{"formula": "monoclinic (P21/c) HfO2 with La on 12.5% of the cation sites and compensating vacancies on 3.12% of the O sites", "case": "clamped to the polar phase's (001) plane at +2% biaxial strain, in its own lowest orientation, one quasi-random Hf28La4O62 cell", "xc": "r²SCAN+rVV10", "mean atomic charge of La from Bader analysis [e]": 2.14, "mean atomic charge of Hf from Bader analysis [e]": 2.71, "mean atomic charge of O from Bader analysis [e]": -1.36}